Computed values

Q: What does optB88-vdW//rev-vdW-DF2 give for Ru(hfac)2(CO)2 adsorbed on Ru(0001) precovered with 23.9 B per nm² (1.59 nm² cell, hfac: hexafluoroacetylacetonate) (remark: the same calculation in rev-vdW-DF2 missed its lab check on clean surfaces; the search may have missed a lower arrangement of the layer; the clean surface was searched harder than the layer)?
A: The E_ads − E_ads(clean surface), positive if weaker is 2.11 eV.